compound, space group, case, method, remark, formation energy [eV]
CaIn₂PbBr₆, #146, "neutral Br vacancy (site 1 of 2), 30-atom simulation cell, with respect to the elemental phases", hybrid DFT (HSE06), doubtful: it includes the strain energy of another functional's geometry, 3.08
MgRuCoSi, #216, "neutral Co-on-Ru antisite, 32-atom simulation cell, with respect to the elemental phases", hybrid DFT (HSE06), doubtful: it includes the strain energy of another functional's geometry, 0.72
Y3IrPdAgIn3, P3, "neutral In vacancy, 27-atom cell, from the pure elements", r2SCAN+D3(BJ), -, 1.40
argyrodite Li₆PO₅Cl, -, "neutral Cl interstitial, 52-atom simulation cell, with respect to the elemental phases", PBEsol+D3, doubtful: it includes the strain energy of another functional's geometry, 5.71
LaGaAl₃, #107, "neutral Al vacancy (4-fold site), 45-atom simulation cell, with respect to the elemental phases", DFT (r2SCAN), -, 0.82
In₂SnBr₂I₂, #2, "neutral Br interstitial, 35-atom simulation cell, with respect to the elemental phases", DFT (PBEsol), -, -0.36
Hf3AuCu2Zn3, P31m, "neutral Cu vacancy, 27-atom cell, from the pure elements", DFT (r2SCAN), -, 1.91
HfPd₂Au, #123, "neutral Hf-on-Au antisite, 32-atom simulation cell, with respect to the elemental phases", MACE-MPA-0 (machine-learned potential), -, 0.22
Si₂CGe, #26, "neutral C vacancy (site 2 of 2), 32-atom simulation cell, with respect to the elemental phases", DFT (LDA), doubtful: it includes the strain energy of another functional's geometry, 0.60
Ac2CoSnO6, C2/m, "neutral Ac vacancy, 30-atom cell, from the pure elements", r2SCAN+rVV10, not the ground state; doubtful: it includes the strain energy of another functional's geometry, 9.30
Zr6FeGa2, P-62m, "neutral N interstitial, 27-atom cell, from the pure elements", hybrid DFT (HSE06), doubtful: it includes the strain energy of another functional's geometry, -2.88
In₃Ga₃PAs₅, #6, "neutral As vacancy (site 2 of 5), 24-atom simulation cell, with respect to the elemental phases", vdW-DF2, doubtful: it includes the strain energy of another functional's geometry, 1.56
TiTaNb2Co8, P-4m2, "neutral Nb-on-Co antisite (site 2 of 2), 24-atom cell, from the pure elements", BEEF-vdW, doubtful: it includes the strain energy of another functional's geometry, 0.55
YNi₁₁Si, #12, "neutral Y-on-Ni antisite (next to 12 Ni, 1 Si and 1 Y), 26-atom simulation cell, with respect to the elemental phases", DFT (r2SCAN), -, -0.44
Na2LiTaS4, P-42m, "neutral Li vacancy, 32-atom cell, from the pure elements", DFT (PBEsol), -, 3.82
Sc₂Cr₂CSi₂, #12, "neutral Cr-on-Sc antisite, 28-atom simulation cell, with respect to the elemental phases", DFT (PBEsol), -, 3.11